Simulation summary

According to rev-vdW-DF2, tBuNH2 adsorbed on bare cubic TaN(100), distorted (not dissociated, surface concentration 0.65E14 cm-2) (remark: the thin slab distorts; the surface is metastable, as it has a lower form) has a shortest interfacial N-Ta bond, adsorbate N to substrate Ta of 2.32 Å.